We ran r²SCAN on TaVRh (Amm2) and found that its states at the Fermi level per eV per atom of its element (Ta 5d) is 0.98, its states at the Fermi level per eV per atom of its element (V 3d) is 1.10 and its states at the Fermi level per eV per atom of its element (Rh 4d) is 0.59.
When Ba2Sr2Zn3Si5 (P-6m2) is calculated with r²SCAN, the electrons per atom (filled shells, Ba 5p) is 6.0, the band centre from the Fermi level (filled shells, Ba 5p) is -13.62 eV, the electrons per atom (filled shells, Zn 3d) is 10, the band centre from the Fermi level (filled shells, Zn 3d) is -7.46 eV, the electrons per atom (filled shells, Si 3p) is 3.8 and the band centre from the Fermi level (filled shells, Si 3p) is -2.29 eV.
When FrAs2Se4 (P-1) is calculated with r2SCAN+rVV10, the mean Bader charge (Fr) is 0.80 e, the mean Bader charge (As) is 0.59 e and the mean Bader charge (Se) is -0.49 e.
When Pd3PtSe4 (P4_2/m) is calculated with r²SCAN, the absorption of a small sphere in water (400 to 700 nm) is 15 μm²/μm³ and the absorption of a small sphere in water (700 to 1350 nm) is 3.6 μm²/μm³.